Simulation summary

reaction Ru(CH2CHCHCH2)(PhEt)* → Ru(cyclo[C(CHCH3)CHCHCHCHCH])(CH2CHCHCH2)* + H* on Ru(0001) precovered with 0.6 PhEt per nm², 1.59 nm² cell, PhEt: ethylbenzene | rev-vdW-DF2 (remark: this method missed its lab check on clean surfaces' barriers) | activation barrier from the adsorbed reactant 0.30 eV | energy of the transition state relative to the gas-phase reactant -2.48 eV | energy of the transition state less that on the clean surface, both relative to the gas 0.44 eV
*HN(CH3)2 → *CH3NHCH2 + *H on the Al/Co-terminated CoAl(110) facet | rev-vdW-DF2 (remark: this method missed its lab check) | activation barrier from the adsorbed reactant 0.65 eV | energy of the transition state relative to the gas-phase reactant -0.44 eV
MoO(acac)(ads) → MoO(ads) + acac(ads) on Mo(110), acac: acetylacetonate | RPBE//rev-vdW-DF2 (remark: the barrier may be far too high, as the path may not begin at the reactant's lowest pose) | activation barrier from the adsorbed reactant 1.09 eV
breakdown of CH3NCH already adsorbed on Al/Ni-terminated NiAl(110) into CH3N* and CH* | r²SCAN+rVV10//rev-vdW-DF2 (remark: the same calculation in rev-vdW-DF2 missed its lab check) | activation barrier from the adsorbed reactant 1.08 eV
surface reaction CH2CH_ads → C2H2_ads + H_ads on single-crystal Pt(111) | RPBE//rev-vdW-DF2 | activation barrier from the adsorbed reactant 0.89 eV
the reaction MoH(NH3)Cp2* → MoH(NH2)Cp2* + H* on Mo/N-terminated β-Mo2N(001) | r²SCAN+rVV10//rev-vdW-DF2 (remark: the same calculation in rev-vdW-DF2 missed its lab check) | activation barrier from the adsorbed reactant 1.34 eV
elementary step *Al(N(CH3)2)Cl → *Al(N(CH3)2) + *Cl on the Al termination of RuAl(100) | rev-vdW-DF2 (remark: this method missed its lab check) | activation barrier from the adsorbed reactant 0.43 eV
the reaction (CH3)2NNH2* → N(CH3)2* + NH2* on Ir(111) precovered with 9.7 F per nm², 1.03 nm² cell | RPBE//rev-vdW-DF2 (remark: the barrier may be too low, as DFT didn't follow the whole path) | activation barrier from the adsorbed reactant 0.90 eV | reverse activation barrier from the separately adsorbed products 1.08 eV | energy of the transition state less that on the clean surface, both relative to the gas -1.03 eV